| compound | space group | system | method | calculated VBM–CBM gap [eV] | observed |
|---|---|---|---|---|---|
| AsGa3In3Sb5 | P3m1, #156 | - | hybrid DFT (HSE06) | 0.0 | - |
| NaCl-type LaO | - | biaxial ε∥ = -1.5%, (001) plane | HISS+SOC | 0.0 | unstrained LaO (NaCl type, Fm-3m): band gap = 0 eV (metallic, no gap) |
| ZnTe | P6422 | -2.4% uniaxial strain along [1-100], other dimensions held | evGW0@r2SCAN | 1.5 | unstrained ZnTe (F-43m): band gap = 2.2 eV (approximate) |
| w-BN | - | - | HISS | 7.3 | BN (hexagonal, P63/mmc): band gap = 5.9 eV (direct) |